DFT results

With HSE06, we obtain for a neutral Sn-on-Zr antisite defect in SnZrCl6 (No. 148) (32 atoms per supercell) a computed widest DOS gap near the Fermi level EF of 2.433 eV and a computed HOMO-LUMO energy gap ΔEHL of 2.433 eV.
Calculations on Mg5In2Sn2 (C2/m) with PET-MAD-S 1.6 (machine-learned potential) yield a minimum optical phonon frequency ω_min at the Γ point (imaginary modes negative) of 61.90 1/cm.